Calculated properties

a-InGaZnO4 (cooling rate 270 K/ps), O atom (bonded to 1 In, 1 Ga and 1 Zn at 1.82 to 2.04 Å), defect-free quenched configuration #3 / r2SCAN with semicore states (remark: such values missed their lab check; a learned potential made the glass) / ¹⁷O quadrupolar coupling constant C_Q 5.83 MHz